{"formula": "Ba₂PdSn₃", "sg": "Fmmm", "xc": "DFT-r2SCAN", "reflectance (450 nm) [%]": 40, "reflectance (550 nm) [%]": 41, "reflectance (633 nm) [%]": 42, "reflectance (650 nm) [%]": 42}
{"formula": "SrPd2Al9", "sg": "I41/amd", "xc": "DFT-r2SCAN", "reflectance (450 nm) [%]": 66, "reflectance (550 nm) [%]": 67, "reflectance (633 nm) [%]": 69, "reflectance (650 nm) [%]": 70}
{"formula": "FeNi₅", "sg": "Cmmm", "xc": "DFT-r2SCAN", "reflectance (450 nm) [%]": 67, "reflectance (550 nm) [%]": 67, "reflectance (633 nm) [%]": 67, "reflectance (650 nm) [%]": 67}
{"formula": "Pd₂CuZn₃Al₃", "sg": "P6̄2m", "xc": "DFT-r2SCAN", "reflectance (450 nm) [%]": 62, "reflectance (550 nm) [%]": 64, "reflectance (633 nm) [%]": 66, "reflectance (650 nm) [%]": 66}
{"formula": "La₂Cu₂In", "sg": "P4/mbm", "xc": "DFT-r2SCAN", "reflectance (450 nm) [%]": 47, "reflectance (550 nm) [%]": 53, "reflectance (633 nm) [%]": 52, "reflectance (650 nm) [%]": 52}
{"formula": "Ca₂Ni₂GeSi", "sg": "P4mm", "xc": "DFT-r2SCAN", "reflectance (450 nm) [%]": 37, "reflectance (550 nm) [%]": 54, "reflectance (633 nm) [%]": 47, "reflectance (650 nm) [%]": 45}
{"formula": "Sc₃Ag₄Si₄", "sg": "Immm", "xc": "DFT-r2SCAN", "reflectance (450 nm) [%]": 44, "reflectance (550 nm) [%]": 48, "reflectance (633 nm) [%]": 50, "reflectance (650 nm) [%]": 50}
{"formula": "Hf₆NbRh₅", "sg": "Immm", "xc": "DFT-r2SCAN", "reflectance (450 nm) [%]": 47, "reflectance (550 nm) [%]": 53, "reflectance (633 nm) [%]": 59, "reflectance (650 nm) [%]": 59}